Q: What does DFT (r2SCAN) give for orthorhombic MgCa2Se3 in Immm, orthorhombic?
A: The mean onsite force constant of the calcium atoms is 85 N/m, the mean onsite force constant of the magnesium atoms is 43 N/m and the mean onsite force constant of the selenium atoms is 86 N/m.

Task: estimate the r2SCAN+rVV10 and r2SCAN result for hexagonal Au6K4S5 in P-62c, hexagonal.
Answer: average LO phonon energy 18 meV

Task: estimate the r2SCAN+rVV10 result for hexagonal YRbTe2 in P6_3/mmc, hexagonal.
Answer: Rb phonon band center 76 cm^-1, Y phonon band center 128 cm^-1 and Te phonon band center 95 cm^-1

Q: What does DFT (r2SCAN) give for orthorhombic InS in Pnnm, orthorhombic?
A: The electronic contribution to the dielectric constant is 7.84, the lattice contribution to the static dielectric constant is 5.79, the real part of the refractive index is 2.80, the birefringence magnitude is 0.464, the reflectance R (hν < E_g) is 0.224 and the electronic polarizability is 8.25 Å³ per formula unit.